orthorhombic vanadium chromium boride (VCr$_{3}$B$_{2}$) (space group Fmm2, orthorhombic) by DFT-HSE06 (remark: doubtful: the cell and its end members may not have kept one structure) -> E$_{mix}$ (ref. Cr$_{2}$B and V$_{2}$B, both I4/mcm) -4.738 meV atom⁻¹